When the (001) tetragonal TiZrSi surface (I4/mmm) (7.3 Å thick layer) is calculated with HSE12s, the N(E) within ~0.2 eV of E_F is 0.783 states/eV per atom.
We ran HSE06 hybrid DFT on a zirconium-on-copper substitution (Zr_Cu) (site 2 of 2) in kesterite SnZnCu2Se4 (I-4) (sublattice concentration 1/10) (remark: doubtful) and found that its substitution energy E_sub is 0.46 eV.